Computed values

Crystal, Symmetry, Method, Remark, Formation energy per atom [eV per atom]
Sb2TaVO8, Cm, DFT (r2SCAN), -, -2.21
V5Cr3, P4/mmm, r²SCAN+rVV10, doubtful: it includes the strain energy of another functional's geometry, 0.02